Calculated properties

compound	symmetry	case	functional	density of states N(E) averaged over approximately EF ± 0.2 eV [states/eV per atom]
indium monotelluride	Fm-3m, #225	at 4 GPa	PBEsol	0.445